According to r²SCAN with semicore states, an In atom (bonded to 6 O at 2.06 to 2.37 Å) in a-InGaZnO₄ at a low density of 5.53 g/cm³ (melt-quench model no. 3, without defects) (remark: such values missed their lab check, which had only other elements; a learned potential made the glass) has a ¹¹⁵In quadrupolar coupling constant C_Q of 142 MHz.
At the PBEsol on r²SCAN geometries level, an additional yttrium atom in the amorphous Ti₄₂C₁₇N₄₁ matrix (optimized from starting points in the largest free-volume pockets, avg. over sites) (remark: the same calculation in r2SCAN missed its lab check; a learned potential made the glass; other atoms move most in some hops; single hops understate the barrier to diffusion) shows an Em of the easiest single hop of 1.96 eV and a solution energy at the easiest hop's saddle against bulk Y of -1.49 eV.
According to scalar-relativistic PBE0, the Se–W pair (neutral atoms, isolated) (lowest electronic state found, relative to the separated-atom limit) (remark: not checked against measurements) has an interaction potential at an internuclear distance of 0.35 Å of 8617.2 eV, an interaction potential at an internuclear distance of 0.4 Å of 5869.4 eV, an interaction potential at an internuclear distance of 0.45 Å of 4134.1 eV, an interaction potential at an internuclear distance of 0.5 Å of 2969.7 eV, an interaction potential at an internuclear distance of 0.6 Å of 1553.6 eV and an interaction potential at an internuclear distance of 0.7 Å of 859.3 eV.
According to r²SCAN on r²SCAN+rVV10 geometries, the reaction Al-O + NH3 → Al-NH2 + H-O of one molecule with one Al-O bond in amorphous Al2O3 (at one 1.77 Å bond picked as typical, with the attacked Al bonded to 4 O, and the leaving O to 3 Al at angles of 115° and 118° to the bond) (remark: barely checked against measurements; a learned potential made the glass; other bonds change too; probably about 0.2 eV too low, to judge by coupled cluster on molecules; the search is unsure in glasses with a metal; the attacked bond doesn't fully break; a higher saddle may lie on the way) has an energy of the transition state with respect to the separated reactants (free molecule and glass) of 2.73 eV.